Computed values

Formula & Case & Theory & Remark & Result \\
\hline
dissociation of adsorbed N$_{2}$H$_{4}$ into adsorbed NH$_{2}$NH and H on the Rh(111) surface precovered with 1.9 MeCp ligands per nm² & 1.57 nm² surface supercell & harmonic transition-state theory on optB88-vdW//rev-vdW-DF2 & the same calculation in rev-vdW-DF2 missed its lab check on clean surfaces' barriers & log10 of the forward rate constant in s⁻¹ (200 °C) 5.7; log10 of the forward rate constant in s⁻¹ (300 °C) 6.8; log10 of the forward rate constant in s⁻¹ (400 °C) 7.6; log10 of the backward rate constant in s⁻¹ (300 °C, per site at unit coverages) 4.2 \\
the reaction CH3CH* + O* → CH2CH* + OH* on Ir(100) & - & harmonic transition-state theory on rev-vdW-DF2 & this method missed its lab check on barriers & log10 of the forward rate constant in s⁻¹ (200 °C, per site at unit coverages) 4.4; log10 of the forward rate constant in s⁻¹ (300 °C, per site at unit coverages) 5.8; log10 of the forward rate constant in s⁻¹ (400 °C, per site at unit coverages) 6.8; log10 of the backward rate constant in s⁻¹ (300 °C, per site at unit coverages) 1.2 \\